Computed values

polar orthorhombic (Pca21) ZrO2 with Cr on 6.25% of the cation sites and compensating vacancies on 1.56% of the O sites (stress-free, one quasi-random Zr30Cr2O63 cell, uniform polarization reversal with the polar and spacer layers swapping roles) was studied in GGA-PBEsol (remark: the same calculation in r2SCAN+rVV10 missed its lab check; real films switch at far lower fields), where its intrinsic coercive field from the path's steepest slope (forward) equals 8.7 MV/cm and its intrinsic coercive field from the path's steepest slope (backward) equals 6.1 MV/cm.

Within GGA-PBEsol, wurtzite GaN co-doped with Ca (25% of cation sites) and Hf (25% of cation sites) (0 GPa, one Ga24Ca12Hf12N48 quasirandom supercell, spatially uniform +P to −P switching through P6_3/mmc) (remark: the same calculation in r2SCAN+rVV10 missed its lab check; real films switch at far lower fields) is found to have an intrinsic coercive field from the path's steepest slope (forward) of 10.9 MV/cm and an intrinsic coercive field from the path's steepest slope (backward) of 11.3 MV/cm.

Within r2SCAN meta-GGA, wz-Ga0.75Sc0.25N with a cation-site Gd concentration of 2.08% (0 GPa, one Ga35Sc12GdN48 quasirandom supercell, spatially uniform +P to −P switching through P6_3/mmc) (remark: the same calculation in r2SCAN+rVV10 missed its lab check; real films switch at far lower fields) is found to have an intrinsic coercive field from the path's steepest slope (forward) of 26.3 MV/cm and an intrinsic coercive field from the path's steepest slope (backward) of 26.1 MV/cm.

Within r2SCAN meta-GGA, polar orthorhombic HfO2 with C substituting for 3.12% of the cations (stress-free cell, one SQS of composition Hf31CO64, uniform +P to -P reversal, polar ↔ spacer layers) (remark: the same calculation in r2SCAN+rVV10 missed its lab check; real films switch at far lower fields) is found to have an intrinsic coercive field from the path's steepest slope (forward) of 13.3 MV/cm and an intrinsic coercive field from the path's steepest slope (backward) of 7.9 MV/cm.

polar orthorhombic (Pca21) ZrO2 with Sb on 12.5% of the cation sites and compensating vacancies on 3.12% of the O sites (stress-free, one quasi-random Zr28Sb4O62 cell, uniform polarization reversal with the polar and spacer layers swapping roles) was studied in r2SCAN+rVV10 (remark: this method missed its lab check; real films switch at far lower fields), where its intrinsic coercive field from the path's steepest slope (forward) equals 8.5 MV/cm and its intrinsic coercive field from the path's steepest slope (backward) equals 3.6 MV/cm.

polar o-ZrO2 co-doped with cation-site Ta (3.12%) and anion-site N (1.56%) (fully relaxed, one Zr31TaO63N SQS, uniform switching through the tetragonal P4_2/nmc structure) was studied in r2SCAN+rVV10 (remark: this method missed its lab check; real films switch at far lower fields), where its intrinsic coercive field from the path's steepest slope (forward) equals 10.4 MV/cm and its intrinsic coercive field from the path's steepest slope (backward) equals 11.1 MV/cm.

polar Pca2₁ ZrO2 with cation-site fractions of 6.25% Ga and 6.25% Ta (fully relaxed, one Zr28Ga2Ta2O64 SQS, uniform switching through the tetragonal P4_2/nmc structure) was studied in DFT-LDA (remark: the same calculation in r2SCAN+rVV10 missed its lab check; real films switch at far lower fields), where its intrinsic coercive field from the path's steepest slope (forward) equals 7.2 MV/cm and its intrinsic coercive field from the path's steepest slope (backward) equals 8.0 MV/cm.

Dy-doped polar orthorhombic HfO2 (Pca2₁) with Dy on 12.5% of cation sites and charge-compensating vacancies on 3.12% of O sites (fully relaxed, one Hf28Dy4O62 SQS, uniform switching through the tetragonal P4_2/nmc structure) was studied in GGA-PBEsol (remark: the same calculation in r2SCAN+rVV10 missed its lab check; real films switch at far lower fields), where its intrinsic coercive field from the path's steepest slope (forward) equals 9.0 MV/cm and its intrinsic coercive field from the path's steepest slope (backward) equals 2.6 MV/cm.